bare, unpassivated (001) surface of the monoclinic polymorph of HfO2, surface Hf atom (bonded to 5 O, and to F and Xe of the adsorbate; 1.0 Å below the adsorbate-free surface's top heavy atom) beside reacted XeF2 (split into Xe (on Hf) and 2 × F (on Hf)), surface coverage 0.95 nm⁻²; r2SCAN+rVV10 (remark: the surface is metastable, as it has a lower form; other products may be lower); shortest Hf–O bond: 1.95 Å; longest Hf-O bond distance: 2.33 Å; surface–adsorbate Hf–F bond length: 2.06 Å; surface–adsorbate Hf–Xe bond length: 3.47 Å